W3MoCu2Al10 (space group P4/mmm), neutral C interstitial, 32-atom cell by N12 -> N(E) within ~0.4 eV of E_F 0.252 states/eV per atom
lutetium scandium silver oxide LuScAg₄O₈ (space group I-4, No. 82) by SevenNet-0 (machine-learned potential) -> ΔE_f -1.31 eV/atom
Mn₅FeNi₄ intermetallic (space group P4/m, No. 83) by PBEsol+DMFT -> maximum PM-phase persistent d-shell moment 3.620 μ_B, highest instantaneous on-site magnetic moment of the d electrons 3.757 μ_B
Y6GaAs2Se3 (space group C2/m), neutral Y vacancy (next to 2 As, 1 Ga and 3 Se), 36-atom cell, from the pure elements by MS-PBEl (remark: doubtful: it includes the strain energy of another functional's geometry) -> E_f 3.10 eV
La4Ir3RhAu2 (space group Cm) by DFT-r2SCAN -> N(E) within ~0.4 eV of E_F 0.575 states/eV per atom, arithmetic mean of the Voigt and Reuss shear moduli 20.11 GPa, VRH-averaged elastic modulus E 56.26 GPa, mixing energy relative to La₂Rh₂Au and La₂Ir₂Au in the Cmmm structure 0.566 meV atom⁻¹, Poisson's ratio (Voigt–Reuss–Hill average) 0.399, polycrystalline P-wave velocity 3.216 km/s
Li2PbSnS2Se2 (space group C2) by DFT-HSE06 -> unit-cell parameter a 10.67 Å, unit-cell parameter b 6.841 Å, length of lattice vector c 6.782 Å
copper tantalum oxide CuTa₂O₆ (space group Imm2, No. 44) by DFT-r2SCAN -> V/N 12.1 Å3/atom
cobalt technetium chloride CoTcCl₆ (space group P-31m, No. 162), neutral antisite Tc on the Cl sublattice (TcCl), 24-atom supercell, referenced to the pure elements by r²SCAN+rVV10 (remark: doubtful) -> E_f 4.63 eV